First-principles data

| Formula | Symmetry | Case | measured | Theory | Remark | Result |
|---|---|---|---|---|---|---|
| tetragonal perovskite strontium hafnate(100) slab | - | t_film = 11.6 Å | - | GGA-PBE | - | ionization potential 5.95 eV |
| BaCu(101̄0) slab | #194 | t_film = 3.9 Å | - | r²SCAN | - | surface energy 0.63 J/m² |
| zinc thiogallate(101) slab | #121 | t_film = 13.9 Å | - | PBE+D3(BJ) | - | electron affinity 3.94 eV |
| MoAs | P63/mmc | - | - | r²SCAN | - | density of states within about 0.4 eV of the Fermi level 0.451 states/eV per atom |
| 2H-molybdenum ditelluride | #194 | Fe_Mo, doped at 1 in 8, biaxially strained by +2% in the (0001) plane | - | DFT-LDA | doubtful: the moment doesn't fit the electron count, so bands are partly filled on this k-mesh | net spin moment of the cell 1.581 μB; largest spin moment on one atom 1.515 μB |
| YNiSi₃ | #65 | - | - | GGA-PBEsol | - | formation energy -0.77 eV per atom |
| ordered Ge₀.₁₂₅Si₀.₈₇₅ | #38 | Bi_Ge, 1 of 4 replaced | - | r²SCAN | - | lattice constant a 3.889 Å; lattice constant b 7.778 Å; lattice constant c 10.99 Å; mean distance from the doped site to its 4 nearest neighbours 2.634 Å; change in volume per atom 1.843 % |
| Ta₂WMo₃C₃N₃ | #157 | - | - | PET-OMat-S (machine-learned potential) | - | bulk modulus 330 GPa |
| wurtzite copper(I) chloride(101̄0) slab | - | t_film = 13.2 Å | - | r²SCAN | doubtful: the cells may differ in a second way, such as a distortion that only some of them made, so their differences needn't come from the stated change | mean distance to the nearest neighbour 2.264 Å; distance between the film's outermost nuclei 11.06 Å; shortest distance between two atoms 2.237 Å |
| HfTiNbN₃(010) slab | #44 | t_film = 8.7 Å | - | r²SCAN | - | density of states within about 0.2 eV of the Fermi level 0.353 states/eV per atom |
| Pd₆SiGe₂ | #143 | - | - | MACE-MPA-0 (machine-learned potential) | - | formation energy -0.59 eV per atom |
| LiSr₂Ca₂GaAs₄ | #8 | - | - | r²SCAN | doubtful: it includes the strain energy of another functional's geometry | formation energy -1.16 eV per atom |
| 15R-zinc sulfide(112̄0) slab | - | t_film = 5.7 Å | bulk ZnS (zinc blende, F-43m): band gap = 3.7 eV | HSE06+D4 | - | calculated smallest direct gap 3.851 eV |
| YSc₃InN₅ | #44 | Vac_Sc (q = 0) (site 3 of 3), 30 atoms/cell | - | GGA-PBEsol | - | mean outward shift of the defect site's first shell of neighbours 0.214 Å; largest shift of a host atom 0.240 Å |
| WMoSe2Te2 | - | sheet | - | r²SCAN | doubtful | ionization potential 5.62 eV |
| osmium monosilicide | #146 | Si_Os (q = 0) (13-fold site), Si-rich chemical potentials, 32 atoms per supercell, biaxial ε_∥ = +1% in (111) | - | GGA-PBEsol | - | formation energy 1.38 eV |
| Y₂ScNbO₇(010) slab | #8 | t_film = 14.4 Å | - | GGA-PBE | - | surface energy 1.17 J/m² |
| Hf2Ag | I4/mmm | (001) surface, 5.9 Å film | - | GGA-PBEsol | - | work function 3.92 eV |
| δ-molybdenum mononitride | #186 | In_Mo (site 1 of 2), 1 of 16 replaced | - | r²SCAN | doubtful: it includes the strain energy of another functional's geometry | substitution energy 3.51 eV |
| skutterudite NiSb₃ | - | Fe_Ni, Fe doping level: 25% | - | r²SCAN | - | density of states within about 0.4 eV of the Fermi level 0.377 states/eV per atom |
| TiPtSe₄ | #164 | Vac_Pt (q = 0), 24 atoms/cell | - | GFN1-xTB (tight binding) | doubtful: it relaxed to a cell whose proportions differ from the given one's by over 8% | density of states within about 0.4 eV of the Fermi level 1.085 states/eV per atom |
| RuCoAl2 | P4/mmm | (110) surface, 10.3 Å film | - | PW91 | doubtful: it includes the strain energy of another functional's geometry | surface energy 2.13 J/m² |
| indium arsenide | - | (110) film, ~9 Å thick | - | PBE+D3(BJ) | - | electron affinity 4.00 eV |
| titanium aluminide(112̄0) slab | #187 | t_film = 8.5 Å | - | EAM (force field) | - | surface energy 1.26 J/m² |